Calculated properties

| Compound | Space group | Case | expt. | Theory | Result |
|---|---|---|---|---|---|
| FLuO | F-43m, cubic | - | - | HSE06 hybrid DFT | V/N 12.4 Å^3/atom |
| Th3Pd5-type Si$_5$Y$_3$ | - | - | - | DFT (PBE) | V/N 19.7 Å^3/atom |
| F$_6$O$_5$S$_3$ | P1, triclinic | - | - | r2SCAN+D4 | V/N 14.1 Å^3/atom |
| CuHf$_2$Ni | Pm, monoclinic | spin polarisation off | - | DFT (PBE) | shear elastic modulus 44 GPa; E 120 GPa |
| Ba$_{14}$Mn$_{14}$O$_{31}$W | F23, cubic | - | - | r2SCAN+U | V/N 18.5 Å^3/atom |
| A-type La$_2$O$_3$ | - | - | density 6.51 g/cm³ (approximate), cohesive energy 7.052 eV per atom (heats of formation) | r2SCAN meta-GGA | ρ 6.59 g cm⁻³; energy above the convex hull of competing phases -448 meV per atom; cohesive energy (E$_{coh}$) 6.96 eV/atom |
| Ca$_4$MnO$_5$ | C2/m, monoclinic | - | - | DFT-LDA | TDDFT reflectance at 58.4 nm 2.3 %; TDDFT reflectance at 30.4 nm 2.68 %; TDDFT absorption depth at 58.4 nm 15.8 nm; TDDFT absorption depth at 30.4 nm 14.8 nm |
| AsLi$_{10}$Si$_2$ | P-6m2, hexagonal | - | - | DFT (PBE) | calculated band gap 0.00 eV |
| CaGa$_2$Ni | Cmcm, orthorhombic | - | - | DFT (PBE) | E$_f$ -0.50 eV/atom |
| Ba$_5$O$_{11}$Th$_2$Zn$_2$ | I4/mmm, tetragonal | - | - | r2SCAN meta-GGA | E$_f$ -2.98 eV/atom |
| Be$_2$Re$_2$Si | I4/mmm, tetragonal | - | - | r2SCAN meta-GGA | V/N 11.9 Å^3/atom |
| LaInGa | P63/mmc | - | - | r2SCAN meta-GGA | V/N 26.8 Å^3/atom |
| Cl$_3$Cr$_2$I$_3$ | P1, triclinic | - | - | HSE06 hybrid DFT | calculated band gap 2.14 eV |
| BeCLi$_2$ | P6$_3$/mmc, hexagonal | - | - | r2SCAN meta-GGA | E$_f$ -0.03 eV/atom |
| K2MnS2 | Ibam | - | - | r2SCAN meta-GGA | ρ 2.46 g cm⁻³; energy above the convex hull of competing phases -48 meV per atom; cohesive energy (E$_{coh}$) 3.52 eV/atom |
| Rh$_2$SiZn | Fm-3m, cubic | - | - | r2SCAN meta-GGA | ρ 9.71 g cm⁻³; energy above the convex hull of competing phases 38 meV per atom; cohesive energy (E$_{coh}$) 4.95 eV/atom; Fermi-level density of states 0.32 per eV per atom |